Relaxed structures from a DFT study of interstitial Na at the C core of the 90° Shockley partial in SiC (F-43m)

They can include metastable forms and reference structures, such as a clean host or a free molecule. Learned potentials proposed many of the starting structures, and made any amorphous part.

The defect in the dipole's cell (C288NaSi288, charge +1), relaxed in r2SCAN:
577
Lattice="15.0888 -15.1411 0.0158 16.9147 15.1411 -0.0209 0 0 12.3218" pbc="T T T"
Si 17.465 -12.289 0.011
Si 13.849 -9.777 0.009
C 8.452 -7.867 0.015
C 13.829 -7.883 0.006
Si 15.613 -7.259 0.006
C 15.643 -5.369 0.006
C 20.928 -5.394 0.007
Si 22.704 -4.811 0.026
Si 6.603 -4.69 0.01
Si 17.427 -4.748 0.005
C 17.523 -2.859 0.004
C 22.752 -2.923 0.027
C 27.853 -2.922 0.009
C 6.526 -2.803 0.005
C 12.194 -2.824 0
Si 19.311 -2.257 0
Si 2.877 -2.196 0.01
Si 14.028 -2.2 0.003
C 2.619 -0.31 0.032
C 14.286 -0.317 0.004
Si 0.817 0.32 0.004
Si 6.053 0.359 0.016
C 16.273 2.207 0
C 21.658 2.152 0.003
C 27.298 2.16 0.01
Si 18.068 2.841 0
Si 29.071 2.833 -0.003
Si 12.824 2.895 0
C 18.156 4.731 0
C 23.562 4.727 0.034
C 12.87 4.761 0.005
Si 14.631 5.375 0.003
Si 19.948 5.362 0.008
Si 25.378 5.358 0.003
C 9.345 7.234 -0.002
C 14.639 7.252 0.006
C 19.969 7.256 0.002
Si 11.108 7.845 0.02
Si 16.402 7.886 -0.001
Si 21.756 7.897 0.007
C 11.086 9.709 0.048
C 16.366 9.773 -0.005
C 21.733 9.793 -0.005
Si 12.833 10.348 0.007
Si 18.13 10.409 -0.008
C 18.033 12.297 -0.016
Si 14.48 12.903 -0.017
Si 10.912 0.498 0.138
Si 23.612 2.849 0.135
Si 24.523 -2.337 0.167
C 25.07 -0.5 0.608
Si 8.813 0.502 1.166
C 26.602 -0.494 1.318
C 9.411 -2.732 1.448
C 13.067 -12.936 1.549
C 14.747 -10.408 1.548
C 20.036 -10.372 1.53
Si 16.514 -9.775 1.547
C 11.136 -7.884 1.545
C 16.496 -7.889 1.545
C 21.781 -7.89 1.539
Si 12.937 -7.253 1.547
Si 18.265 -7.259 1.544
C 12.968 -5.353 1.547
C 18.292 -5.377 1.544
C 7.552 -5.293 1.547
Si 20.067 -4.77 1.548
Si 9.37 -4.658 1.508
Si 14.771 -4.734 1.547
C 20.144 -2.884 1.543
C 14.873 -2.841 1.55
Si 11.336 -2.153 1.527
Si 16.684 -2.213 1.544
C 22.158 -0.41 1.511
C 16.913 -0.324 1.535
Si 18.718 0.305 1.523
Si 30.187 0.311 1.514
C 3.266 2.226 1.533
C 13.646 2.217 1.542
C 18.949 2.193 1.534
C 8.451 2.315 1.466
Si 15.42 2.848 1.543
Si 4.988 2.899 1.516
Si 10.202 2.942 1.525
C 15.497 4.734 1.542
C 20.848 4.713 1.544
C 26.255 4.671 1.536
C 10.224 4.79 1.538
Si 6.702 5.394 1.508
Si 11.992 5.377 1.545
Si 17.274 5.368 1.541
C 17.293 7.258 1.54
Si 13.751 7.869 1.547
Si 19.071 7.894 1.54
C 13.718 9.746 1.549
C 19.043 9.787 1.535
Si 15.467 10.392 1.536
Si 20.822 10.434 1.534
C 15.375 12.278 1.524
Si 17.114 12.928 1.523
C 16.894 14.819 1.519
Si 14.828 -12.296 1.551
Si 11.146 -9.799 1.551
Si 23.552 -7.305 1.552
Si 7.549 -7.221 1.559
C 23.548 -5.457 1.562
Si 25.296 -4.845 1.626
C 3.826 -2.813 1.554
Si 21.921 -2.305 1.561
Si 26.971 -2.334 1.555
Si 5.612 -2.144 1.567
C 5.339 -0.259 1.613
C 11.754 -0.302 1.589
Si 3.485 0.341 1.563
Si 13.494 0.326 1.56
Si 26.299 2.735 1.556
Si 20.779 2.81 1.551
Si 22.652 5.351 1.578
C 11.993 7.24 1.557
C 22.668 7.264 1.55
C 25.265 -2.997 1.713
C 24.404 2.115 1.674
Si 23.916 0.232 1.865
C 9.091 -0.279 2.892
Si 8.601 -2.104 3.021
C 29.284 -0.337 3.011
Si 21.329 0.26 3.035
Si 27.413 0.264 2.967
Si 7.582 2.943 3.014
C 7.585 4.796 3.042
C 15.724 -12.928 3.089
Si 17.473 -12.289 3.092
C 12.059 -10.422 3.088
C 17.402 -10.405 3.087
Si 13.844 -9.783 3.087
Si 19.156 -9.766 3.081
C 8.446 -7.882 3.094
C 13.829 -7.888 3.085
C 19.136 -7.894 3.083
Si 15.613 -7.26 3.085
Si 20.9 -7.284 3.081
Si 10.242 -7.228 3.083
C 15.647 -5.37 3.084
C 20.907 -5.425 3.086
C 10.259 -5.303 3.07
Si 22.674 -4.86 3.095
Si 12.082 -4.705 3.087
Si 17.432 -4.743 3.084
Si 6.654 -4.633 3.093
C 22.68 -3.033 3.094
C 17.532 -2.854 3.082
C 27.852 -2.905 3.102
C 12.163 -2.807 3.097
C 6.648 -2.669 3.091
Si 2.869 -2.198 3.088
Si 14.018 -2.194 3.092
Si 19.32 -2.235 3.081
C 2.628 -0.308 3.087
C 14.287 -0.311 3.115
C 19.536 -0.343 3.062
Si 0.83 0.321 3.071
Si 10.862 0.344 3.091
Si 16.087 0.321 3.093
C 11.016 2.233 3.059
C 16.28 2.209 3.081
C 21.659 2.151 3.098
C 27.257 2.164 3.067
C 5.826 2.348 3.068
Si 18.077 2.841 3.078
Si 29.048 2.82 3.061
Si 12.788 2.852 3.076
C 12.849 4.732 3.083
C 18.16 4.734 3.079
C 23.549 4.685 3.127
Si 25.359 5.333 3.085
Si 9.347 5.392 3.074
Si 14.619 5.361 3.082
Si 19.954 5.363 3.084
C 9.344 7.245 3.083
C 14.632 7.242 3.085
C 19.978 7.266 3.079
Si 11.111 7.842 3.102
Si 16.398 7.881 3.08
Si 21.771 7.914 3.085
C 11.095 9.697 3.129
C 16.363 9.768 3.076
C 21.763 9.833 3.075
Si 12.831 10.354 3.094
Si 18.126 10.407 3.073
C 18.028 12.295 3.064
Si 14.47 12.914 3.056
Si 6.017 0.499 3.215
Si 23.536 2.762 3.195
Si 24.359 -2.355 3.266
C 23.842 -0.514 3.726
Si 8.108 0.508 4.251
C 22.305 -0.511 4.407
C 26.736 -0.381 4.548
C 8.441 2.316 4.549
C 13.049 -12.94 4.621
Si 14.819 -12.302 4.627
C 14.742 -10.411 4.627
C 20.035 -10.368 4.63
Si 11.159 -9.779 4.627
Si 16.512 -9.777 4.627
C 11.145 -7.873 4.621
C 16.493 -7.891 4.626
C 21.783 -7.887 4.621
Si 18.263 -7.261 4.623
Si 23.553 -7.294 4.638
Si 7.547 -7.227 4.635
Si 12.941 -7.249 4.624
C 12.974 -5.354 4.621
C 18.29 -5.381 4.624
C 23.55 -5.439 4.645
C 7.551 -5.3 4.631
Si 20.063 -4.777 4.624
Si 9.367 -4.662 4.622
Si 14.777 -4.733 4.624
C 20.136 -2.9 4.623
C 3.809 -2.83 4.622
C 14.884 -2.844 4.624
C 9.402 -2.736 4.619
Si 21.907 -2.341 4.613
Si 26.964 -2.275 4.632
Si 16.694 -2.21 4.623
Si 5.577 -2.145 4.627
C 16.932 -0.323 4.623
Si 3.423 0.333 4.646
Si 13.427 0.338 4.649
Si 18.731 0.31 4.607
Si 30.161 0.308 4.57
C 3.26 2.226 4.622
C 13.633 2.219 4.621
C 18.946 2.201 4.618
Si 15.417 2.846 4.618
Si 20.772 2.819 4.621
Si 26.35 2.81 4.634
Si 4.984 2.905 4.62
Si 10.196 2.896 4.598
C 15.494 4.733 4.621
C 20.841 4.72 4.626
C 26.286 4.713 4.619
C 10.22 4.761 4.608
Si 22.648 5.349 4.645
Si 6.704 5.393 4.593
Si 11.986 5.366 4.626
Si 17.273 5.365 4.619
C 11.991 7.232 4.638
C 17.291 7.255 4.619
C 22.666 7.263 4.628
Si 13.75 7.864 4.627
Si 19.069 7.889 4.619
C 13.72 9.739 4.627
C 19.038 9.781 4.612
Si 15.466 10.394 4.615
Si 20.815 10.426 4.612
C 15.372 12.285 4.601
Si 17.114 12.93 4.601
C 16.894 14.823 4.583
Si 25.305 -4.832 4.683
C 25.28 -2.976 4.739
Si 11.293 -2.156 4.651
C 5.166 -0.284 4.681
C 11.57 -0.272 4.695
C 24.564 2.142 4.736
Si 24.991 0.258 4.949
C 7.827 -0.286 5.96
Si 21.508 0.253 6.039
C 10.274 -5.327 6.149
Si 8.32 -2.138 6.092
C 19.628 -0.344 6.104
C 29.365 -0.34 6.125
Si 27.575 0.262 6.08
C 21.692 2.154 6.135
C 5.878 2.253 6.144
Si 7.591 2.929 6.102
C 7.584 4.784 6.127
Si 9.349 5.379 6.147
C 18.033 12.297 6.145
Si 14.475 12.905 6.142
C 15.717 -12.929 6.169
Si 17.466 -12.288 6.171
C 12.063 -10.414 6.168
C 17.401 -10.401 6.167
Si 13.847 -9.778 6.168
Si 19.154 -9.748 6.162
C 8.447 -7.877 6.175
C 13.829 -7.884 6.166
C 19.142 -7.875 6.163
Si 15.614 -7.257 6.166
Si 20.911 -7.264 6.162
Si 10.247 -7.237 6.162
C 15.647 -5.366 6.166
C 20.931 -5.389 6.167
Si 22.705 -4.802 6.181
Si 6.602 -4.69 6.169
Si 12.092 -4.716 6.161
Si 17.434 -4.741 6.164
C 22.757 -2.914 6.182
C 27.848 -2.918 6.168
C 6.526 -2.803 6.165
C 12.194 -2.825 6.16
C 17.537 -2.85 6.163
Si 2.877 -2.195 6.171
Si 14.029 -2.2 6.163
Si 19.334 -2.23 6.154
C 2.619 -0.31 6.192
C 14.286 -0.317 6.163
Si 0.818 0.32 6.163
Si 16.08 0.32 6.15
Si 6.053 0.359 6.177
C 16.274 2.209 6.158
C 27.281 2.159 6.16
C 11.072 2.342 6.153
Si 18.072 2.843 6.152
Si 23.547 2.764 6.206
Si 29.059 2.831 6.151
Si 12.823 2.896 6.161
C 18.155 4.733 6.161
C 23.553 4.689 6.183
C 12.87 4.762 6.166
Si 25.36 5.339 6.16
Si 14.63 5.376 6.163
Si 19.948 5.36 6.161
C 9.346 7.233 6.156
C 14.639 7.253 6.166
C 19.968 7.256 6.16
Si 11.108 7.846 6.179
Si 16.402 7.887 6.16
Si 21.755 7.899 6.161
C 11.086 9.711 6.207
C 16.366 9.773 6.156
C 21.732 9.795 6.154
Si 12.832 10.351 6.166
Si 18.13 10.409 6.152
Si 24.525 -2.331 6.33
Si 10.911 0.498 6.299
C 25.056 -0.5 6.767
Si 8.813 0.503 7.327
C 26.594 -0.493 7.477
C 9.411 -2.731 7.608
C 22.169 -0.401 7.635
Si 18.734 0.306 7.648
C 8.451 2.315 7.627
C 13.065 -12.936 7.703
Si 14.827 -12.296 7.708
C 14.747 -10.407 7.708
C 20.036 -10.372 7.691
Si 11.148 -9.797 7.709
Si 16.514 -9.775 7.707
C 11.138 -7.882 7.706
C 16.496 -7.888 7.706
C 21.781 -7.891 7.698
Si 12.938 -7.252 7.707
Si 18.266 -7.258 7.704
Si 23.553 -7.308 7.708
Si 7.551 -7.217 7.715
C 23.55 -5.462 7.715
C 12.969 -5.352 7.707
C 18.294 -5.376 7.705
C 7.553 -5.291 7.706
Si 20.068 -4.768 7.706
Si 9.371 -4.656 7.667
Si 14.773 -4.733 7.706
C 20.148 -2.88 7.702
C 3.827 -2.812 7.715
C 14.875 -2.84 7.708
Si 21.925 -2.301 7.71
Si 26.969 -2.333 7.715
Si 11.337 -2.152 7.687
Si 16.688 -2.211 7.698
Si 5.612 -2.144 7.728
C 11.754 -0.302 7.75
C 16.921 -0.322 7.684
Si 3.485 0.341 7.724
Si 13.495 0.326 7.719
Si 30.185 0.311 7.668
C 3.266 2.226 7.693
C 13.646 2.217 7.702
C 18.953 2.195 7.686
Si 26.302 2.737 7.702
Si 15.421 2.848 7.7
Si 20.782 2.812 7.677
Si 4.987 2.899 7.676
Si 10.201 2.942 7.686
C 15.497 4.735 7.703
C 20.851 4.716 7.699
C 26.257 4.675 7.696
C 10.224 4.79 7.699
Si 6.702 5.394 7.668
Si 11.992 5.377 7.705
Si 17.275 5.368 7.7
Si 22.651 5.363 7.705
C 11.993 7.24 7.717
C 17.293 7.258 7.701
C 22.669 7.27 7.702
Si 13.751 7.869 7.707
Si 19.072 7.894 7.699
C 13.718 9.746 7.708
C 19.043 9.788 7.695
Si 15.466 10.393 7.696
Si 20.822 10.435 7.694
C 15.375 12.278 7.683
Si 17.114 12.929 7.683
C 16.893 14.819 7.677
Si 25.296 -4.848 7.784
C 5.339 -0.259 7.773
C 24.409 2.117 7.79
C 25.266 -3 7.875
Si 23.913 0.229 8.023
C 9.092 -0.279 9.053
Si 21.271 0.207 9.123
Si 27.427 0.266 9.115
C 15.722 -12.929 9.248
C 12.064 -10.418 9.247
C 17.401 -10.407 9.247
Si 13.847 -9.781 9.247
Si 19.155 -9.768 9.241
C 13.83 -7.887 9.246
C 19.135 -7.896 9.243
Si 15.613 -7.26 9.245
Si 20.899 -7.288 9.24
Si 10.25 -7.216 9.243
C 15.645 -5.371 9.245
C 20.905 -5.431 9.246
C 10.262 -5.295 9.23
Si 22.676 -4.877 9.247
Si 12.085 -4.701 9.247
Si 17.428 -4.747 9.244
C 22.682 -3.055 9.242
C 17.524 -2.858 9.241
Si 2.87 -2.198 9.248
Si 19.308 -2.249 9.237
Si 8.602 -2.103 9.181
C 19.502 -0.355 9.21
C 2.628 -0.309 9.247
C 29.29 -0.337 9.168
Si 0.83 0.321 9.23
Si 16.091 0.32 9.245
C 11.016 2.234 9.221
C 16.281 2.208 9.238
C 21.64 2.171 9.232
C 27.268 2.168 9.219
C 5.826 2.348 9.229
Si 18.076 2.84 9.23
Si 29.057 2.823 9.216
Si 7.581 2.942 9.175
Si 12.789 2.852 9.237
Si 23.612 2.903 9.246
C 12.849 4.732 9.244
C 18.162 4.733 9.239
C 7.584 4.796 9.203
Si 9.347 5.391 9.234
Si 14.62 5.361 9.243
Si 19.955 5.366 9.238
Si 25.388 5.367 9.241
C 9.343 7.244 9.243
C 14.632 7.242 9.246
C 19.98 7.268 9.239
Si 16.398 7.881 9.241
Si 21.772 7.916 9.242
C 16.363 9.768 9.237
C 21.764 9.834 9.235
Si 18.126 10.406 9.233
C 18.029 12.294 9.224
Si 14.473 12.913 9.215
Si 17.472 -12.29 9.252
C 8.455 -7.862 9.254
Si 6.655 -4.631 9.253
C 27.855 -2.909 9.26
C 12.165 -2.805 9.256
C 6.648 -2.668 9.251
Si 14.02 -2.193 9.251
C 14.29 -0.31 9.272
Si 10.863 0.344 9.252
C 23.565 4.756 9.269
Si 11.111 7.84 9.263
C 11.095 9.694 9.289
Si 12.832 10.351 9.253
Si 24.361 -2.377 9.428
Si 6.017 0.498 9.376
C 23.853 -0.553 9.902
Si 8.108 0.508 10.412
C 22.185 -0.633 10.542
C 26.78 -0.396 10.705
Si 30.166 0.308 10.73
C 8.441 2.316 10.71
C 16.896 14.822 10.744
C 13.051 -12.939 10.782
Si 14.821 -12.302 10.788
C 14.742 -10.412 10.789
C 20.034 -10.369 10.791
Si 11.175 -9.762 10.788
Si 16.511 -9.779 10.788
C 11.153 -7.861 10.782
C 16.491 -7.894 10.787
C 21.782 -7.889 10.782
Si 18.26 -7.268 10.784
Si 23.552 -7.297 10.799
Si 7.551 -7.218 10.796
Si 12.946 -7.243 10.785
C 18.281 -5.391 10.785
C 23.549 -5.442 10.806
C 7.552 -5.295 10.792
C 12.976 -5.35 10.782
Si 20.051 -4.796 10.785
Si 25.306 -4.839 10.846
Si 9.369 -4.658 10.783
Si 14.776 -4.733 10.785
C 20.111 -2.924 10.785
C 3.809 -2.831 10.783
C 14.881 -2.844 10.785
C 9.404 -2.733 10.78
Si 21.884 -2.421 10.769
Si 26.976 -2.293 10.792
Si 11.295 -2.154 10.812
Si 16.687 -2.213 10.782
Si 5.577 -2.145 10.789
C 5.165 -0.285 10.842
C 16.922 -0.325 10.782
Si 3.422 0.333 10.807
Si 13.43 0.337 10.808
Si 18.71 0.307 10.762
Na 22.862 1.247 10.77
C 3.258 2.225 10.782
C 13.635 2.218 10.782
C 18.934 2.198 10.778
Si 15.419 2.845 10.778
Si 20.734 2.843 10.781
Si 26.412 2.844 10.798
Si 4.983 2.904 10.78
Si 10.196 2.897 10.759
C 15.495 4.732 10.782
C 20.843 4.73 10.787
C 26.307 4.741 10.779
C 10.219 4.762 10.77
Si 6.703 5.392 10.754
Si 11.986 5.366 10.787
Si 17.275 5.364 10.78
Si 22.649 5.365 10.809
C 11.991 7.232 10.799
C 17.292 7.254 10.78
C 22.668 7.271 10.79
Si 13.751 7.863 10.788
Si 19.07 7.889 10.78
C 13.72 9.738 10.788
C 19.039 9.78 10.773
Si 15.466 10.393 10.776
Si 20.816 10.425 10.773
C 15.374 12.284 10.762
Si 17.115 12.93 10.762
C 25.286 -2.982 10.902
C 11.573 -0.271 10.855
C 24.662 2.228 10.913
Si 25.086 0.225 11.121
C 7.827 -0.286 12.121
C 15.716 -12.929 12.331
C 12.067 -10.411 12.331
C 17.4 -10.402 12.329
Si 19.153 -9.75 12.324
C 19.14 -7.877 12.325
Si 20.91 -7.268 12.323
Si 10.252 -7.23 12.324
C 10.276 -5.323 12.311
Si 12.094 -4.714 12.323
Si 8.321 -2.137 12.254
C 19.558 -0.368 12.285
C 29.377 -0.343 12.289
Si 21.36 0.179 12.308
Si 16.078 0.319 12.316
Si 27.598 0.263 12.253
C 5.877 2.252 12.305
C 11.072 2.342 12.314
Si 7.591 2.929 12.263
C 7.583 4.784 12.289
Si 9.348 5.379 12.309
